Calculated properties

With DFT (PBEsol), we obtain for Cr₃NiAs₄ [No. 164] a magnetic moment per atom of 0.8 μ_B/atom.
Calculations on GaInAs2 [C2/m] with DFT (PBE) yield an As-site bond length averaged over the 8 nearest neighbours of 3.018 angstrom.
With DFT (PBE), we obtain for Cs2KInI6 [Fm-3m] (+2.4% biaxial strain in the (001) plane, other dimensions held) a strain energy per atom of 6.158 meV atom⁻¹ and a half-trace of the in-plane stress tensor (compression negative) of 0.798 GPa.
With DFT (PBE), we obtain for CsAuAgCl₃ [No. 40] a formation energy from the elements of -0.9 eV atom⁻¹.
With HSE06 hybrid DFT, we obtain for HfZrS₄ [No. 164] a theoretical minimum vertical band gap of 2.312 eV.
Calculations on TaWMo₂N₄ [No. 156] with r²SCAN+rVV10 yield a density of states within about 0.2 eV of the Fermi energy of 0.678 states/eV per atom.
Calculations on HfZrN2 [C2/m] (+2% uniaxial strain along [100]) with PET-OMAD-S (machine-learned potential) yield an average volume per atom of 12 Å^3/atom.
Calculations on AlB2-type TiB₂ with PET-OMat-S (machine-learned potential) yield a lowest zone-centre optic mode frequency (negative when imaginary) of 501.4 cm^-1.